Q: What does PBEsol on rescaled r2SCAN geometries give for the O interstitial (O(i)) in VC (space group Fm-3m) (energetically most favorable site, O from gaseous O2 dislodges C and takes its place, 6 V and 1 C around O, host C moved off regular sites) (remark: not checked against measurements; run without spin, though r2SCAN would give the crystal moments)?
A: The dissolution energy neglecting zero-point vibrations is 0.22 eV and the zero-point-corrected dissolution energy (zero-point term from r²SCAN) is 0.24 eV.